Calculated properties

Compound & Space group & Case & Theory & Remark & Energy of substitution [eV] \\
\hline
cubic PdSe2 & - & Lu_Pd center, substitution level 1/8 & GGA-PBEsol & doubtful & -1.94 \\
TiNi2Si6 & P-3m1 & Hf_Ti center, substitution level 1/4 & MACE-MPA-0 (machine-learned potential) & - & -0.09 \\
V2CS2 & R-3m & Bi substituting for S, 1 in 14 & PET-OMAD-S (machine-learned potential) & doubtful: it includes the strain energy of another functional's geometry & 0.99 \\
HgZn3Se2Te2 & P3m1 & Mg substituting for Zn (next to 4 Se), 1 in 12 & r2SCAN+rVV10 & - & -1.37 \\
Zr2InN & P63/mmc & W substituting for Zr, 1 in 16 & MS-PBEl & doubtful: it includes the strain energy of another functional's geometry & 3.13 \\
Ti2GeN & R-3m & Ga_Ge center, substitution level 1/7 & TM & doubtful: it includes the strain energy of another functional's geometry & -0.08 \\
VPd8 & I4/mmm & Pt_Pd center (next to 10 Pd and 2 V), substitution level 1/24 & GGA-PBEsol & - & -0.21 \\
double perovskite Ba2MgUO6 & - & Sr_Ba center, substitution level 1/8 & SevenNet-0 (machine-learned potential) & - & 0.22 \\